Computed values

WZrSi2 (space group Imm2) / vdW-DF-cx / density of states within about 0.2 eV of the Fermi level 0.440 states/eV per atom / mean Fermi velocity 4.543 10⁵ m/s